Task: estimate the GGA-PBE result for ZrO2 in P42/nmc (+1% biaxial strain in the (001) plane).
Answer: energy relative to the unstrained cell 3.417 meV/atom and mean in-plane stress, positive in tension 5.081 GPa